First-principles data

ordered Ta0.5Nb0.5N in No. 38 was studied in PET-OMat-S (machine-learned potential), where its formation energy equals -1.18 eV/atom.
Within PET-MAD-S 1.6+D3(BJ) (machine-learned potential), Al4P3As in I212121 is found to have a formation energy of -0.68 eV/atom.